Mo (Im-3m), dissolved La
functional: RPBE on r2SCAN geometries
remark: the same calculation in r2SCAN missed its lab check on differences between solutes
equilibrium activation energy of diffusion by vacancies, from its most stable site: 3.59 eV